Computed values

ωB97X-D3(BJ) gives gaseous RuHF2⁻ (triplet, anion of: difluorohydridoruthenium) a harmonic wavenumber (mode 1 of 6 in ascending order) of 168 cm-1, a harmonic wavenumber (mode 2 of 6 in ascending order) of 214 cm-1, a harmonic wavenumber (mode 3 of 6 in ascending order) of 448 cm-1, a harmonic wavenumber (mode 4 of 6 in ascending order) of 524 cm-1, a harmonic wavenumber (mode 5 of 6 in ascending order) of 584 cm-1 and a harmonic wavenumber (mode 6 of 6 in ascending order) of 2047 cm-1. HSE06 hybrid DFT gives an O vacancy near the interface of amorphous HfO2 on amorphous In2O3 (0.6 Å into the amorphous In2O3 from interface 1, total charge +1, reaction: H in the O vacancy → the vacancy + H on a nearby anion) (remark: one path at one site in one model; an end point may not be fully relaxed; the products have a lower arrangement; not checked against measurements) a reverse barrier of 1.30 eV and a reaction energy (final less initial state) of -0.13 eV. HSE06 on r2SCAN geometries gives an O atom (bonded to 3 In and 1 Zn; 2.73 Å from the defect) at interstitial H (charge -1; as H on metal; nearest metals Zn at 1.7 Å, In at 1.9 Å, Zn at 2.7 Å, Ga at 2.9 Å and Zn at 3.4 Å) in amorphous mixed oxide of indium, gallium and zinc in the atomic proportions 1:1:2 (remark: such values missed their lab check; a learned potential made the glass; usually not the lowest form at this charge; includes a lasting rearrangement of the glass) a quadrupole coupling C_Q of ¹⁷O of -1.38 MHz. HSE06-D3(BJ)//r2SCAN+rVV10 predicts that the etch step (*Si)SiBr3 + Br(g) → *Si• + SiBr4(g) (Br• breaking the last Si-Si back bond) on mono-H-terminated Si(111), one H per top-layer Si (surface unit cell of 1.15 nm²) (remark: not checked against measurements; its electronic state is in doubt; without the halogen atom's spin-orbit coupling) has a reaction energy (from the separated reactants to the adsorbed products, before desorption) of -1.17 eV. transition-state theory on rev-vdW-DF2//r2SCAN+rVV10 gives the reaction [C5H7O2]* + Ru(tmm)(CO)3 → [C5H7O2]Ru(tmm)(CO)2* + CO (Ru(tmm)(CO)3 = tricarbonyl(trimethylenemethane)ruthenium) at a full inhibitor layer of acetylacetone (enol) (bound by Hacac + OH* → C5H7O2* + H2O; 3.0 per nm²) on hydroxylated ZrO2(-111) in the monoclinic phase, with 4.5 bridging OH/nm² (1.33 nm² periodic slab, gas held at 10 Pa) (remark: not checked against measurements; from a constrained structure, not a true saddle; the final products' energy is unknown; with estimated vibrations) a log10 of the net rate per site in s⁻¹, ignoring competing reactions (150 °C) of -57.3, a log10 of the net rate per site in s⁻¹, ignoring competing reactions (250 °C) of -46.5 and a log10 of the net rate per site in s⁻¹, ignoring competing reactions (350 °C) of -39.1. r2SCAN on r2SCAN+rVV10 geometries predicts that a C atom (bonded to 3 H and N; one of 10 alike) of intact adsorbed Ta(NMe2)5 on a-InGaZnO4 (6.9 OH/nm²) (surface concentration Γ = 0.86 nm⁻²) (remark: one small patch, and a learned potential made the glass; the surface is metastable, as it has a lower form; at best metastable, as a reacted form is lower) has a Bader charge of C (ground state) of 0.37 e, a Bader charge of C (with the core hole, counting its charge) of -0.79 e, an adsorbate's gain of Bader electrons with the core hole (which overstates the charge transfer) of 0.08 and a range of the initial-state C 1s shifts over the like atoms (highest less lowest) of 0.79 eV. RPBE//rev-vdW-DF2 gives the dissociation of adsorbed SiH3SiH2SiH2 into adsorbed SiH3SiH2 and SiH2 on the Si-terminated Mo5Si3(110) surface (remark: not checked against measurements; a bond is so stretched that an adsorbate may be little more than its pieces) a reaction energy (each species adsorbed separately) of -0.65 eV. HSE06 on r2SCAN+rVV10 geometries gives a cell of 8 TiO2 units in the α-PbO2 structure with 2 Ti exchanged for Sc and 2 O for F (stress-free, lowest-energy arrangement identified) (remark: the same calculation in r2SCAN+rVV10 missed its lab check; these methods wrongly put other TiO2 phases below rutile; the α-PbO2-type cell's phonons weren't tested) an energy relative to the rutile phase of -9.2 meV per formula unit. RPBE//rev-vdW-DF2 predicts that the TaAl3(110) surface (I4/mmm) (outer planes as cut: AlTa/Al2/AlTa/Al2 at depths of 0.0/1.4/2.7/4.1 Å, axes: 3.8 × 3.8 × 8.6 Å) (remark: not checked against measurements) has a surface energy (at mid-range chemical potentials) of 2.45 J/m². CCSD(T)//ωB97X-D3(BJ) gives electron-impact dissociative attachment of As(O)H2 gas forming AsH2 and O⁻ (remark: not checked against measurements) a thermochemical threshold energy at 0 K of 1.89 eV. scalar-relativistic ωB97M-V predicts that the isolated neutral Al–Ge diatomic system (energies in the center-of-mass system, collision at zero impact parameter, lowest state found) (remark: not checked against measurements) has a distance of closest approach (at 1000 eV) of 0.4677 Å and a distance of closest approach (at 3000 eV) of 0.3106 Å. rev-vdW-DF2//r2SCAN+rVV10 gives the reaction EtOH → OEt* + H* (by O-H scission; EtOH = ethanol) on amorphous TiO2 with 4.1 OH per nm² (1.46 nm² cell) (remark: not checked against measurements; one patch of a glass that a learned potential made) a reaction energy (from the separated reactants to the adsorbed products) of -0.65 eV. DFT (PBEsol) predicts that wurtzite AlN with 16.7% B on the cation sublattice, the B atoms occupying only every other basal plane (no applied stress or strain, modeled with an Al40B8N48 cell) has a static permittivity perpendicular to c (at fixed strain) of 9.43 and a static permittivity along c (at fixed strain) of 10.18. RPBE predicts that the 70.5°[110] (0 0 1)/(-2 2 1) ATGB in fcc Cu (remark: not checked against measurements; a lower structure may exist; sensitive to the k-points) has a grain boundary energy of 0.53 J/m². RPBE predicts that InP (F-43m) (hydrostatic tensile loading) has a hydrostatic tensile stress (at 0.8% mean linear strain) of 1.21 GPa, a hydrostatic tensile stress (at 2% mean linear strain) of 2.78 GPa, a hydrostatic tensile stress (at 4% mean linear strain) of 4.78 GPa, a hydrostatic tensile stress (at 6% mean linear strain) of 6.17 GPa, a hydrostatic tensile stress (at 8% mean linear strain) of 7.08 GPa and a hydrostatic tensile stress (at 10% mean linear strain) of 7.62 GPa. optB88-vdW on rev-vdW-DF2 geometries gives an ordered monolayer of the alcohol C8H18O (R-OH → RO* + H*, R = octyl, H* on a surface anion) on HfO2(-111) (monoclinic, clean surface) (4.58 molecules/nm², 2 per cell) (remark: not checked against measurements; protons moved, so the layer isn't quite the equation's product) a reaction energy per molecule (from the uncoated surface and the gas, negative if favourable) of -2.27 eV. ωB97M-V/SMD//B3LYP-D4 gives aqueous [BF3-OH]⁻ (starting structure, before any attack on the bond at the dash) a B-O Wiberg bond order (bond to the leaving group) of 0.83, an intrinsic atomic orbital charge on the central B of 1.08 e, an intrinsic atomic orbital charge on the leaving O of -0.84 e, a HOMO energy of -10.934 eV and a LUMO energy (may be a diffuse state) of 0.802 eV. HSE06-D3(BJ)//r2SCAN+rVV10 gives the reaction Ru(CO)3(tmm·H)* + H2 → RuH(CO)3(tmm·H)* + H* (with that H on an atom that held the fragment) on O-Ru(CO)3(tmm·H)* on amorphous SiO2 (4.1 OH nm⁻²) formed by chemisorption of Ru(tmm)(CO)3 at a surface O-H site (1.45 nm² surface unit cell) (remark: not checked against measurements; a product has no bond to the surface, and might desorb; one patch of a glass that a learned potential made; other bonds change too; the slab has a lower form) a reaction energy (from the separated reactants to the adsorbed products) of -0.61 eV. PBE0-D3(BJ)//ωB97X-D3(BJ) gives the gas-phase oxidative addition Ir(MeCp) + SiH2Cl2 → Ir(SiH2Cl)(MeCp)Cl (remark: the same calculation in ωB97M-V missed its lab check on transition metals' reaction enthalpies; strong spin-orbit coupling is left out) a reaction enthalpy at 298 K of -326.9 kJ/mol. PBEsol + Landauer transport gives Ni at the Σ3 (111)[1-10] STGB of W (bcc) (at interstitial sites, 2.87 atoms nm⁻² of solute) (remark: the same calculation in r2SCAN missed its lab check on pure metals' clean boundaries; may not be converged) a specific resistance added to the clean boundary's of -0.42 fΩ m², a specific resistance of 0.990 fΩ m², a mean electron reflection probability of 47.9 % and a Landauer conductance per area of 0.4841 ×10¹⁵ S/m². ωB97M-V//ωB97X-D3(BJ) predicts that the gas-phase dissociation MoBr(CO)4 → MoBr(CO)3 + CO (remark: not checked against measurements) has a bond dissociation energy at 0 K of 0.99 eV. PBE0-D3(BJ) gives the gas-phase reaction GaMe2(NHiPr) → GaMe2 + NHiPr a Ga-N distance to the leaving ligand in the reactant of 1.818 Å, a total Wiberg-Mayer bond order to the leaving ligand of 1.04, a relaxed force constant of the bond that breaks of 357 N/m, a Bader charge on the leaving ligand in the reactant of -0.56 e and an electronic dissociation energy to unrelaxed fragments of 373 kJ/mol. r2SCAN meta-GGA predicts that ZrP2 (Pnma) (after r2SCAN structural relaxation, unit cell with b < a < c) has a mean Fermi velocity of 5.50 ×10⁵ m/s. LAK + Boltzmann transport with a constant relaxation time predicts that Au3Sr7 (P63mc) (r²SCAN geometry) (remark: the same calculation in r2SCAN missed its lab check on Hall coefficients for a constant mean free path) has an ordinary weak-field Hall coefficient at 295 K (negative if electron-like) (field along a) of -3.82 ×10⁻¹⁰ m³/C, an ordinary weak-field Hall coefficient at 295 K (negative if electron-like) (field along c) of 25.4 ×10⁻¹⁰ m³/C and an ordinary weak-field Hall coefficient at 295 K (negative if electron-like) (averaged over directions) of 5.91 ×10⁻¹⁰ m³/C.